Calculated properties

Q: What does MACE-MPA-0 (machine-learned potential) give for CaCd3C4O12 in P-1?
A: The elastic Debye temperature is 371.0 K.

Q: What does SevenNet-l3i5 (machine-learned potential) give for Ni3Ir in Pm-3m?
A: The elastic Debye temperature is 398.0 K.